DFT results

Mn2Al2Sn3Si2 in Immm, double counting: fixed, bands: pbesol, kelvin: 600 by PBEsol+DMFT at 600 K with a fixed double counting -> smaller of the magnetic-ion shares of the valence and conduction band edge states in DMFT, taken as 0 when no gap exists or a wide band sets it 0.00 %
RuAlBiTe₅ in #12 by r2SCAN+rVV10 -> calculated direct gap Eg^dir 0.56 eV
SnGaCa₂N₃ in #11 by r2SCAN meta-GGA -> mean atomic volume 15.6 Å³/atom
Ac2Pd2O5 in Ima2 by r2SCAN meta-GGA -> net magnetization 0.00 Bohr magnetons per atom
MoCrSc₂N₄ in #9 by r2SCAN+U -> rigidity modulus 168 GPa, Young's modulus E 404 GPa
VF₄ in #139 by r2SCAN+U+rVV10 -> incompressibility 57 GPa
TiNi₂Si₂Bi in #6 by r2SCAN meta-GGA -> mean atomic volume 16.6 Å³/atom
PdNi₂Co₂As in #63 by r2SCAN meta-GGA -> incompressibility 188 GPa
RhMnLaO₄ in #2 by r2SCAN+U -> formation enthalpy -2.31 eV per atom
Sc₂Ba₃P₄ in #166 by r2SCAN meta-GGA -> formation enthalpy -1.14 eV per atom
FeF₄ in #141 by r2SCAN meta-GGA -> formation enthalpy -2.09 eV per atom
Al₂GaLiAs₂Se₂ in #26 by a photovoltaic cell's simulation (drift-diffusion, with HSE06's gap and AMSET on r2SCAN's bands) -> PCE under a 520 nm laser 54.3 %, FF under 520 nm laser irradiation 79 %, Jsc/Pin (520 nm laser) 395 mA/W, Voc under 520 nm laser irradiation 1.73 V
Nb₂Ti₃Sb in #25 by r2SCAN meta-GGA (remark: the magnetic order is undecided) -> maximum atomic magnetic moment μ_max 0.63 μ_B, saturation magnetization 0.00 T, magnitude of the spin polarisation of the Fermi-level density of states 0.00 %, energetic preference for ferromagnetism over the lowest-lying alternative ordering -2 meV per magnetic atom
MgMn₅TiP₆O₂₄ in #1 by r2SCAN+U -> incompressibility 99 GPa
CrAuS₂ in #194 by HSE06 hybrid DFT -> calculated band gap 1.92 eV
Ni₃La₇Ca₂N₉ in #12 by r2SCAN meta-GGA -> rigidity modulus 54 GPa, Young's modulus E 140 GPa
Al₇Co₂Fe₅ in #12 by r2SCAN meta-GGA -> formation enthalpy -0.26 eV per atom
Al₂MnCaO₆ in #14 by r2SCAN+U -> formation enthalpy -2.96 eV per atom
In₂Sb₂Te₃ in #166 by HSE06 with spin-orbit coupling -> spin–orbit lowering of the HSE06 gap Eg 0.00 eV, Eg (HSE06, no SOC) 0.00 eV
InBiO₃ in #161 by HSE06 hybrid DFT -> calculated direct gap Eg^dir 4.44 eV
Mn6CrO7 in P42/mmc by r2SCAN+U -> maximum atomic magnetic moment μ_max 3.98 μ_B, saturation magnetization 0.00 T, energetic preference for ferromagnetism over the lowest-lying alternative ordering -200 meV per magnetic atom
PrH₃(11-1) surface in #12 by DFT (PBEsol) -> specific surface energy 0.71 J/m²
ZnMn₃NbHf in #186 by r2SCAN meta-GGA -> mean atomic volume 15.5 Å³/atom
CuLaS₂(01-11) surface in #156 by r2SCAN meta-GGA (remark: may be polar) -> specific surface energy 0.40 J/m²
Mn₂CaGeN₄ in #1 by r2SCAN meta-GGA -> mean atomic volume 11.4 Å³/atom
In₂Mg₂S₅ in #164 by r2SCAN+rVV10 -> theoretical density 3.64 g/cm³, cohesive energy per atom 3.86 eV per atom
Nb₁₂Ta₂Na₇K₇O₂₈ in #147 by r2SCAN+rVV10 -> net magnetization 0.00 Bohr magnetons per atom
Hg₃MgO₄ in #2 by r2SCAN+rVV10 -> mean atomic volume 14.5 Å³/atom
TiAlSe₃ in #12 by r2SCAN+rVV10 -> mean atomic volume 23.0 Å³/atom
HBO₂ in #29 by r2SCAN meta-GGA -> theoretical density 2.63 g/cm³, E_compound − E_competing phases 51 meV/atom, cohesive energy per atom 5.51 eV per atom; vs experimental value: HBO2 (phase not stated): density = 2.486 g/cm³
Au₃MoP₂ in #143 by r2SCAN+rVV10 -> formation enthalpy -0.23 eV per atom
Ga₃Mn₄Mo₃Sc₂C₆ in #189 by r2SCAN meta-GGA -> mean atomic volume 12.0 Å³/atom